Calculated properties

Q: What does HSE06 hybrid DFT give for rhombohedral AgCdTe3Y in No. 160?
A: The computed least direct gap is 2.07 eV.

Q: What does r2SCAN meta-GGA give for tetragonal Fe3RuSi4 in No. 123?
A: The energy of formation is -0.3 eV/atom.

Q: What does r2SCAN+rVV10 give for rhombohedral InLi3Si2Zn in No. 160?
A: The volume is 16 Å³/atom.

Q: What does r2SCAN+U give for monoclinic BaCrF4 in No. 12?
A: The volume is 16 Å³/atom.

Task: estimate the G₀W₀@r2SCAN (with r2SCAN's spin-orbit coupling added) result for Li4Pt3O8 in R-3m.
Answer: computed least direct gap by G0W0 with spin-orbit coupling 3.39 eV and computed excess of the least direct gap over the band gap by G0W0 with spin-orbit coupling 0.00 eV

Q: What does r2SCANh give for KFePdF6 in Pmna?
A: The computed least direct gap is 2.43 eV and the density is 3.91 g/cm³.

Task: estimate the r2SCAN+rVV10 result for rhombohedral CdO3P in No. 148.
Answer: net moment 0.0 μB/atom

Task: estimate the HSE06 hybrid DFT result for tetragonal C2FO4Rb in No. 127.
Answer: computed least direct gap 5.98 eV

Task: estimate the r2SCAN+U result for monoclinic CrFe3Li4O8 in No. 12.
Answer: energy of formation -2.0 eV/atom

Q: What does r2SCAN+rVV10 give for tetragonal AuLiPdZn in No. 139?
A: The energy of formation is -0.5 eV/atom.

Q: What does r2SCAN+U give for trigonal CoLi2O4 in No. 164?
A: The energy of formation is -1.4 eV/atom.

Task: estimate the r2SCAN meta-GGA result for Pd5Cu10Sn3 in P4mm.
Answer: density 9.86 g/cm³, energy above competing phases 73 meV/atom, cohesive energy 4.01 eV/atom and states at Fermi level 0.35 per eV per atom

Q: What does r2SCAN meta-GGA give for trigonal NaSSe2Ti2 in No. 164?
A: The net moment is 0.0 μB/atom.

Q: What does r2SCAN meta-GGA give for tetragonal Ga2MnNi9 in No. 123?
A: The energy of formation is -0.2 eV/atom.

Q: What does HSE06 hybrid DFT give for tetragonal ordered Cs0.5Li0.5Cl in No. 129?
A: The energy of formation is -2.0 eV/atom.

Task: estimate the r2SCAN+U result for triclinic Cs2NiO5Rb2 in No. 2 (remark: the magnetic order is undecided).
Answer: net moment 0.1 μB/atom

Q: What does r2SCAN meta-GGA give for tetragonal LiMnSb in No. 93?
A: The volume is 22 Å³/atom.

Q: What does rev-vdW-DF2 give for monoclinic KO6OsTl2 in No. 12?
A: The energy of formation is -1.1 eV/atom.

Q: What does HSE06 hybrid DFT give for PtO2 in R-3m?
A: The computed least direct gap is 3.61 eV.

Q: What does r2SCAN+rVV10 give for cubic PrSbTeTh in No. 216?
A: The volume is 29 Å³/atom.

Task: estimate the HSE06 hybrid DFT result for orthorhombic Au2O3 in No. 43.
Answer: computed least direct gap 2.90 eV, density 11.04 g/cm³ and energy above competing phases 80 meV/atom
Experimentally, it has a density of 10.61 g/cm³.

Q: What does r2SCAN+rVV10 give for orthorhombic H2O2Sr in No. 62?
A: The mean linear thermal expansion at 300 K in the full quasi-harmonic approximation by r2SCAN is 22.2 10⁻⁶/K and the share of the other modes' expansion at 300 K that stiffening modes cancel, by r2SCAN is 9 %.

Q: What does r2SCAN+rVV10 give for orthorhombic Cl2InO2Tl in No. 25?
A: The volume is 20 Å³/atom.

Task: estimate the r2SCAN meta-GGA result for MnGaN2 in I-42d.
Answer: volume 11 Å³/atom